Simulation summary

compound  system  method  IAO partial charge of Y [e]  summed intrinsic-atomic-orbital charge over the 1-hydroxyethane-1,1-diphosphonate ligand [e]  average IAO charge per water ligand [e]  net atomic charge of the most positive H from IAO population analysis [e]
water-solvated [Y(C2H5O7P2)(H2O)6] complex  square antiprismatic, singlet, ligand bound by 2 phosphoryl O, protonated at alcohol O and phosphoryl O; ligand, in any protonation state: 1-hydroxyethane-1,1-diphosphonate  ωB97M-V/SMD//B3LYP-D4 with no outer waters  1.39  -2.20  0.13  0.431